Within DFT-HSE06, a single germanium vacancy near the boundary between SiO2 and (001) Si0.5Ge0.5 pseudomorphically strained to silicon (2.0 Å from interface 2 on the Si0.5Ge0.5 side, at a site with 1 Ge and 3 Si nearest neighbours) (remark: one site in one model; one charge is only metastable; the defect moves or rebonds away from this site; not converged with the cell's size; this method missed its lab check) is found to have a vertical CTL from q = +2 to q = +1 with respect to the Si0.5Ge0.5 VBM of -0.30 eV, an energy gained by relaxing the defect in charge state +1 from the geometry of charge state +2 of 0.30 eV and a ΔQ (+2/+1) of 4.2 amu^½ Å.